Simulation summary

## aqueous conversion of [La(C2H4O7P2)(H2O)5]⁻ (square antiprismatic, singlet, ligand bound by 3 phosphoryl O, protonated at alcohol O) to [La(C2H4O7P2)(H2O)4]⁻ (capped trigonal prismatic, singlet, ligand bound by 3 phosphoryl O, protonated at alcohol O), balanced by liquid water; ligand, in any protonation state: 1-hydroxyethane-1,1-diphosphonate
ωB97M-V/SMD//B3LYP-D4 with 12 explicit outer waters and a learned potential's vibrations results
remark: not checked against measurements; unsure by about 10 kJ/mol
standard Gibbs energy change at 25 °C: 13.0 kJ/mol

## amorphous SiO2 with 4.1 OH per nm², C atom (in a molecule with no bond to the surface; bonded to 3 H and C; C-C 1.53 Å; one of 2 alike) of intact adsorbed Zr(NEtMe)4, coverage 0.69 per nm²
r²SCAN ΔSCF on r²SCAN+rVV10 geometries results
remark: not checked against measurements; one small patch, and a learned potential made the glass; the surface is metastable, as it has a lower form; at best metastable, as a reacted form is lower
core-level C 1s binding-energy shift (relative to C bonded to 3 H and C in gaseous Zr(NEtMe)4): 0.53 eV
initial-state part of the C 1s shift (relative to C bonded to 3 H and C in gaseous Zr(NEtMe)4): 0.98 eV
final-state (screening) part of the C 1s shift (relative to C bonded to 3 H and C in gaseous Zr(NEtMe)4): -0.45 eV